DFT results

Within HSE06 hybrid DFT, LaPt3Sb [I4mm, No. 107] is found to have a DOS near EF (about ±0.4 eV) of 0.412 states/eV per atom.
Neutral antisite mercury on the lead sublattice (site 2 of 2) in Pb2Sn3HgS6 [P1, No. 1] (cell size N_atoms = 36) was studied in HSE06 hybrid DFT, where its calculated max. energy gap near EF equals 0.749 eV and its calculated HOMO-LUMO gap equals 0.749 eV.